amorphous In-Zn oxide (In:Zn = 1:3), Zn atom (bonded to 4 O; to 3 O without the defect; 2.80 Å from the defect) at an O vacancy (charge +2; the missing O was bonded to 2 In and 2 Zn; nearest metals In at 1.6 Å, Zn at 2.8 Å, In at 2.8 Å, Zn at 3.2 Å and Zn at 3.2 Å) / LAK on r2SCAN geometries (remark: such values missed their lab check; a learned potential made the glass; includes a lasting rearrangement of the glass) / C_Q(⁶⁷Zn): 25.1 MHz
Mn solutes at the symmetric Σ11 (113)[1-10] tilt boundary in fcc Ir, replacing Ir, 8.16 solute atoms per nm² / PBEsol + Landauer transport (remark: the same calculation in r2SCAN missed its lab check on pure metals' clean boundaries; what a magnetic solute adds depends strongly on the functional; may not be converged) / RA_↑: 0.788 fΩ m² / RA_↓: 1.40 fΩ m²
monoclinic HfO2 (P21/c), La on Hf's site next to a vacancy of O, charge -2, spin 1/2, on the O site with 3 Hf at a mean 2.08 Å, about C1 symmetry, nucleus: Hf with 7 O at 2.05 to 2.24 Å, 3.53 Å from the atom with the most spin / HSE06 / spin density integrated over the atom's Voronoi cell: 0.007 electrons / d-orbital spin population in the atom's PAW sphere: 0.006 electrons
AuCu3-type Ga3Lu / PBEsol (remark: not checked against measurements) / SF, summed over both spins: 33.7 Å⁻² / ⟨vF⟩: 9.94 ×10⁵ m/s / Fermi-level DOS per atom: 0.427 states/(eV atom)
amorphous InGaZnO4 quenched at 3 K/ps, O atom (bonded to 1 In, 1 Ga and 2 Zn; 2.88 Å from the defect) at an O vacancy holding one H (charge +1; as H on metal; the missing O was bonded to 1 Ga and 2 Zn; nearest metals Ga at 1.5 Å, Zn at 2.0 Å, Zn at 2.6 Å, Ga at 2.9 Å and Ga at 2.9 Å) / r2SCAN (remark: not checked against measurements; a learned potential made the glass; includes a lasting rearrangement of the glass; without the cell's charged background, about 0.2 eV higher per unit of positive charge; with the core hole its sign may differ) / O 1s XPS binding energy shift (initial-state approximation) referenced to the mean of all O sites in the defect-free film: 0.35 eV / initial-state chemical shift of the O 1s XPS binding energy from the same atom's defect-free value: -0.11 eV
β-Si3N4 (P63/m), substitutional aluminum on the silicon site adjacent to a nitrogen vacancy, charge q = 0, host site N (CN 3, d(N–Si) = 1.73 Å) / r2SCAN (remark: the vacancy's electrons may be shared out unevenly) / ⟨q_Bader⟩ over 2 N atoms at 3.1 Å from the defect centre: -2.30 e / ⟨q_Bader⟩ over 2 N atoms at 3.4 Å from the defect centre: -2.30 e / net Bader charge of one nitrogen atom located 3.6 Å from the centre of the defect: -2.30 e
gallium-doped 4H-SiC (P6_3mc) with [Ga_Si] = 3.8×10²⁰ cm⁻³ (0.781% of that sublattice), periodic array of neutral dopants, site beside 4 C (hexagonal), at the undoped r2SCAN lattice, site symmetry 3m / r2SCAN (remark: not checked against measurements; another form is close in energy, and other methods may prefer it) / difference in Fermi level depth in the valence band (with SOC minus without, undoped host, rigid bands, equal hole count): 0.004 eV
amorphous phase of In-Ga-Zn-O with 3:1:2 cation stoichiometry, Ga atom (neighbours O at 1.84, 1.85 and 1.89 Å; H at 1.55 Å; nearest metal Ga at 3.00 Å; 1.55 Å from the defect) at an O vacancy holding one H (charge -1; as H on metal; the missing O was bonded to 2 In and 1 Ga; nearest metals Ga at 1.8 Å, In at 2.2 Å, In at 2.4 Å, Ga at 3.4 Å and Zn at 3.5 Å) / HSE06 on r2SCAN geometries (remark: such values missed their lab check; a learned potential made the glass; it may ionize in a larger cell; metals trap two of the electrons, and in HSE06 such forms are almost never as stable as charge +1) / ⁷¹Ga QCC (C_Q): -23.6 MHz / quadrupole asymmetry parameter η: 0.24
Si(100)-(2×1), with one F on each dimer atom, Cl atom (bonded to Si of the surface) of reacted SiHCl3 (split into Cl2FHSi (with F from the slab, with no bond to the surface) and Cl (on Si)), coverage 0.85 per nm² / PBEsol ΔSCF on r2SCAN+rVV10 geometries (remark: not checked against measurements; other products may be lower) / ΔBE(Cl 2p3/2) vs. Cl bonded to Si in SiHCl3(g): -1.57 eV
CCCC* dissociation into CCC* and C* on the Si-terminated Mo3Si(110) surface / harmonic transition-state theory on r2SCAN+rVV10//rev-vdW-DF2 (remark: the same calculation in rev-vdW-DF2 missed its lab check on barriers) / log10(kf/s⁻¹) at 200 °C: -7.6 / log10(kf/s⁻¹) at 300 °C: -3.9 / log10(kf/s⁻¹) at 400 °C: -1.2 / log10 of the backward rate constant in site⁻¹ s⁻¹ at 300 °C and unit coverages: 5.0
bare Co(0001), reaction HfI4 → HfI3* + I*, 0.84 nm² cell / r2SCAN+rVV10 / Bader charge of the reacting Co atom at the transition state: 0.02 e / Bader charge of the reacting Hf atom at the transition state: 1.67 e / Bader charge of the reacting I atom at the transition state: -0.37 e
OH-terminated α-cristobalite SiO2(101), 4.9 single SiOH/nm², reaction OH* + EtSH → SEt* + H2O (surface group's replacement), slab model with a 1.63 nm² lateral cell / RPBE//r2SCAN+rVV10 (remark: not checked against measurements) / adsorption energy before reaction (negative if bound): -0.05 eV / energy of the separated products relative to the separated reactants: 0.61 eV / E_rxn at the most stable site found (separated products vs. separated reactants): 0.57 eV / reaction energy ΔE, separated reactants → adsorbed products (before desorption): 0.42 eV / desorption energy of the volatile product: 0.19 eV
atomic F adlayer on Pt(111), slab area 1.29 × 10⁻¹⁴ cm² per cell / r2SCAN+rVV10//rev-vdW-DF2 / E_f per adsorbate at 0.8 nm⁻² (average, referenced to F2(g)): -2.15 eV / E_f per adsorbate at 2.3 nm⁻² (average, referenced to F2(g)): -2.12 eV / E_f per adsorbate at 4.7 nm⁻² (average, referenced to F2(g)): -2.08 eV / E_f per adsorbate at 7.0 nm⁻² (average, referenced to F2(g)): -2.05 eV / E_f per adsorbate at 9.3 nm⁻² (average, referenced to F2(g)): -2.01 eV / E_f per adsorbate at 11.7 nm⁻² (average, referenced to F2(g)): -1.98 eV
HfZrO4 (Cmmm), Bi on Zr's site / HSE06 (remark: spin-orbit coupling matters here, and is left out; the host's gap may be too narrow; this method missed its lab check) / trap level Et − Ev (+1/-1): 2.08 eV / trap depth Ec − Et (+1/-1): 3.23 eV
gaseous AsN, name: arsenic mononitride / ωB97X-D3(BJ) / arsenic–nitrogen distance: 1.594 angstrom
neutral aqueous hydrolysis of GeH(SiH3)(OH)–SiH3 (a cluster mimicking SiGe) at the Ge–Si bond, in neat water with 3 additional explicit waters, direct route without adduct formation / PBE0-D3(BJ)/SMD//B3LYP-D4 (remark: this method missed its lab check) / G(reactant complex) − G(separated reactants) at 25 °C: 8.6 kJ/mol / G(TS) − G(separated reactants) at 25 °C for forming Ge-O, breaking Ge-Si and transferring H: 160.8 kJ/mol / G(product complex) − G(separated reactants) at 25 °C: 9.4 kJ/mol
stack of MoSe2, WSe2 and WSe2 (bottom to top) in AbA BaB CbC stacking, stacking order: bottom → top, anions: uppercase, in-plane lattices: strained to match / r2SCAN+rVV10 (remark: not checked against measurements) / lattice constant: 3.303 angstrom / biaxial lattice strain on MoSe2: 0.02 % / biaxial lattice strain on WSe2: -0.01 % / interlayer E_bind (per interface): 21.86 meV/Å^2 / electrostatic potential step Δφ across the slab (vacuum above minus below): 82.8 mV / 2D electric polarization along the upward surface normal: 0.733 pC/m
F-terminated wurtzite ZnO(10-10) with 11.9 F/nm², ligand transfer F* + Al(C2H5)3 → C2H5* + AlF(C2H5)2, which hands C2H5 to a top Zn atom (originally bonded to 4 F and 1 O), periodic surface cell, 1.34 nm² in area / RPBE//r2SCAN+rVV10 (remark: r2SCAN+rVV10 missed its lab check on barriers; a higher saddle may lie on the way; a lower path may exist; its electronic state is in doubt; the surface is metastable, as it has a lower form) / reverse barrier from the adsorbed products: 0.87 eV / overall barrier including desorption (largest rise from any state to a later one): 0.38 eV
Cl on O's site in amorphous In-Zn oxide (In:Zn = 5:1), at an O site originally bonded to In at 2.09 Å, In at 2.10 Å, In at 2.16 Å, Fermi level at the conduction band minimum, against ½Cl2 and ½O2 / HSE06 (remark: a learned potential made the glass; not checked against measurements; one site in one model; may include the glass's own relaxation; includes a lasting rearrangement of the glass) / E_f (q = +1): 1.17 eV
uncovered (111) face of copper, band of the in-plane vibration of H bonded to three Cu (the lower in wavenumber of 2 such; one mode per cell) at the reacting site after the step aniline → NHPh* + H* (aniline dissociates at a bond to H), computational cell 0.9 nm² in area / PBEsol (remark: not checked against measurements; the product may have lower forms) / surface-normal component of the infrared intensity per cell: 0.1 km/mol
hexagonal La2O3 (P-3m1), Zn on La's site, charge -1 / r2SCAN (remark: such values missed their lab check, which had only other elements) / initial-state La 3d core-level binding-energy shift relative to the perfect crystal, averaged over 3 atoms 3.3 Å from the defect center: -0.13 eV / initial-state La 3d core-level binding-energy shift relative to the perfect crystal, averaged over 5 atoms 3.9 Å from the defect center: -0.03 eV
monoclinic Ga2O3, substitutional silicon on the gallium site adjacent to interstitial oxygen, charge 0, spin 1/2, on the Ga site with 4 O at a mean 1.84 Å, about C1 symmetry, nucleus: O with 1 Si at 1.70 Å, part of the defect and with the most spin / HSE06 (remark: this charge is never the stable one) / isotropic ¹⁷O hyperfine constant A_iso: -40.5 MHz / ¹⁷O anisotropic HFCC A_aniso (A∥ = A_iso + 2A_aniso): -113 MHz / ¹⁷O nuclear quadrupole coupling e²Qq/h: -9.21 MHz / η: 0.56 / spin density integrated over the atom's Voronoi cell: 0.662 electrons / l = 0 projected spin population in the atom's PAW sphere: 0.010 electrons
an adatom of In on free-standing monolayer InSe / r2SCAN+rVV10 (remark: depends on the cell's size; not checked against measurements) / binding energy of the free neutral atom to the sheet (positive if bound): 1.33 eV
dissociative electron capture by gaseous IrF2(OH) to give IrF(OH) + F⁻ / B2GP-PLYP-D3(BJ)//ωB97X-D3(BJ) (remark: not checked against measurements) / thermodynamic threshold (T = 0 K): 0.03 eV
amorphous phase of In-Ga-Zn-O with 4:2:3 cation stoichiometry, In atom (bonded to 6 O; 2.78 Å from the defect) at interstitial H (charge -1; as a hydroxyl; nearest metals In at 2.6 Å, In at 2.8 Å, Zn at 2.8 Å, In at 2.9 Å and Zn at 3.0 Å) / r2SCAN (remark: not checked against measurements; a learned potential made the glass; it may ionize in a larger cell; metals trap two of the electrons, and in HSE06 such forms are almost never as stable as charge +1; without the cell's charged background, about 0.2 eV higher per unit of positive charge; with the core hole its sign may differ) / In 1s XPS binding energy shift (initial-state approximation) referenced to the mean of all In sites in the defect-free film: -0.30 eV / initial-state chemical shift of the In 1s XPS binding energy from the same atom's defect-free value: 0.05 eV
zinc-blende GaAs, substitutional strontium on the gallium site, -1 charge state, Sr displaced from the lattice site on relaxation, without phonon–carrier scattering / HSE06 (partly with r2SCAN force constants) + T-matrix and Boltzmann transport (remark: the same calculation in r2SCAN missed its lab check on dopants that give free carriers; the defect's scattering is probably a little low; from a small supercell, whose images affect the defect strongly) / κ_lat(300 K) at a defect concentration of 1×10¹⁷ cm⁻³: 45.9 W/mK / lattice component of the thermal conductivity at 300 K with 1 × 10¹⁸ defects per cm³: 43.7 W/mK / phononic thermal conductivity at 300 K with 1 × 10¹⁹ defects per cubic centimetre: 34.4 W/mK / phononic thermal conductivity at 300 K with 1 × 10²⁰ defects per cubic centimeter: 17.9 W/mK / lattice thermal conductivity at 300 K for a defect concentration of 1 × 10²¹ cm⁻³: 6.00 W/mK
tetragonal HfO2:Sn (P42/nmc, Sn at 12.5% of cations), zero stress, one Hf28Sn4O64 special quasirandom structure (SQS) / LDA (remark: the same calculation in r2SCAN+rVV10 missed its lab check; the tetragonal cell is distorted, and is tetragonal only on average) / average clamped static dielectric constant: 41.1 / lowest principal clamped static permittivity ε^S: 18.4 / median principal value of the static relative permittivity tensor, constant strain: 45.6 / largest principal static εr at constant strain: 59.4
amorphous In-Zn-O with In:Zn = 2:1, Zn atom (bonded to 4 O; to 5 O without the defect; 2.29 Å from the defect) at an O vacancy holding two H (charge 0; as two H on metals; the missing O was bonded to 2 In and 2 Zn; nearest metals In at 2.1 Å, Zn at 2.2 Å, Zn at 2.3 Å, In at 2.3 Å and Zn at 3.3 Å) / LAK on r2SCAN geometries (remark: such values missed their lab check; a learned potential made the glass) / C_Q(⁶⁷Zn): 25.7 MHz
α-Al2O3(0001), hydroxylated, 15.3 bridging OH groups/nm², reaction O-H* + ZrCl4 → O-ZrCl3* + HCl (first ligand exchange), slab model with a 1.37 nm² lateral cell / rev-vdW-DF2//r2SCAN+rVV10 (remark: not checked against measurements) / adsorption energy before reaction (negative if bound): -2.40 eV / E_rxn at the most stable site found (separated products vs. separated reactants): -1.64 eV
gas-phase dissociation MgH(OMe)⁺ → MgH + OCH3⁺ (rearranged) / ωB97M-V//ωB97X-D3(BJ) (remark: not checked against measurements) / ΔE_diss(0 K): 2.23 eV
Si(100)-(2×1):Cl with one Cl per dimer atom versus amorphous SiO2 with 4.1 OH nm⁻², initial uptake of SiH4 with no inhibitor, p_precursor = 10 Pa / transition-state theory on ωB97M-V//r2SCAN+rVV10 (no better than guessing on published processes) (remark: r2SCAN+rVV10 missed its lab check on sticking probabilities; first steps on ideal surfaces, not a film's selectivity; one patch of a glass that a learned potential made; the limits are for a further step that takes 1 s or no time; the slab has a lower form; this approach missed its lab check on selectivity) / lower bound on log10 of the uptake rate on chlorine-terminated silicon relative to SiO2 at 400 °C: -7.5 / lower bound on log10 of the uptake rate on chlorine-terminated silicon relative to SiO2 at 500 °C: -7.6 / lower bound on log10 of the uptake rate on chlorine-terminated silicon relative to SiO2 at 600 °C: -8.2 / upper limit at 400 °C of log10(uptake rate on Cl-terminated Si / uptake rate on SiO2): -0.7 / upper limit at 500 °C of log10(uptake rate on Cl-terminated Si / uptake rate on SiO2): -0.5 / upper limit at 600 °C of log10(uptake rate on Cl-terminated Si / uptake rate on SiO2): -0.3
amorphous-phase Ge2As3Se5 / r2SCAN on r2SCAN+rVV10 cells (remark: a learned potential made the glass) / static dielectric constant: 9.21 / electronic dielectric constant: 6.99